Computed values

RbLiBr2 (Immm), (100) surface, 4.3 Å film
functional: HSE06
computed smallest direct gap: 5.485 eV

Sr₂Sn, (001)-oriented slab, ≈10 Å thick, Sr → Ca substitution at the outermost Sr sites
functional: HSE06
computed smallest direct gap: 0.597 eV

anti-K2NiF4-type K₄OBr₂(100) surface, 5.1-Å-thick slab
functional: HSE06
computed smallest direct gap: 2.213 eV

ordered Cd₀.₅Zn₀.₅Te(110) surface (Pmc2₁), 3.8-Å-thick slab
functional: HSE06
computed smallest direct gap: 2.749 eV

ordered Mg₀.₄Cd₀.₆S₀.₆Te₀.₄(11-20) surface (R3m), 6.4-Å-thick slab
functional: HSE06
computed smallest direct gap: 2.596 eV

AlSiP₃ (Pnma)
functional: WC
computed smallest direct gap: 1.271 eV

pseudobrookite Sc₂TiO₅(001) surface, 10.0-Å-thick slab
functional: PBEsol
computed smallest direct gap: 3.650 eV

HgZnSeTe (Pmn21)
functional: N12-SX
computed smallest direct gap: 0.488 eV

HfSn2S4Se2 (C2/m), sheet, 2 layers
functional: BEEF-vdW
computed smallest direct gap: 0.735 eV

InGa2AlO6 (C2/c)
functional: LDA
computed smallest direct gap: 2.007 eV

ordered In₀.₂Ga₀.₈As(010) surface (Cm), 8.1-Å-thick slab
functional: r2SCAN
computed smallest direct gap: 1.511 eV
experiment: In0.2Ga0.8As (alloy, F-43m): band gap = 1.13 eV (film, 300 K, direct; epitaxial single crystal on (100) GaAs, n = 1e17-1e18 cm-3, electroreflectance)

K₂TlCl₃(001) surface (Immm), 13.3-Å-thick slab
functional: rVV10+SOC
computed smallest direct gap: 3.340 eV

NaCaP (F-43m), (110) surface, 4.7 Å film
functional: optB88-vdW
computed smallest direct gap: 1.311 eV

IrP₂(010) surface (P2₁/c), 11.6-Å-thick slab
functional: HISS
computed smallest direct gap: 0.930 eV

Ca₂PbBr₆(10-10) surface (P-31m), 18.9-Å-thick slab
functional: r2SCAN+rVV10
computed smallest direct gap: 4.077 eV

ordered AgCl₀.₅Br₀.₅(010) surface (Fmm2), 5.9-Å-thick slab
functional: r2SCAN
computed smallest direct gap: 2.381 eV

Ag2ZnSiO4 (I-4)
functional: HSE06
computed smallest direct gap: 2.523 eV

BaAgInP₂ (C2/m)
functional: r2SCAN
computed smallest direct gap: 0.497 eV

YInO₃ (Pnma)
functional: HISS
computed smallest direct gap: 5.217 eV

InGaSSe (P3m1), sheet, 2 layers
functional: r2SCAN+D3(BJ)
computed smallest direct gap: 1.581 eV

La2GeI2 (P-3m1), sheet, 3 layers
functional: HSE06+D3(BJ)
computed smallest direct gap: 0.767 eV

ordered MgSe₀.₅Te₀.₅(11-20) surface (R3m), 19.7-Å-thick slab
functional: HSE06
computed smallest direct gap: 2.931 eV

KIrS₂(11-20) surface (P-3m1), 14.7-Å-thick slab
functional: r2SCAN
computed smallest direct gap: 0.736 eV

SrOs₂O₆(10-11) surface (P-31m), 10.2-Å-thick slab
functional: HISS+SOC
computed smallest direct gap: 0.326 eV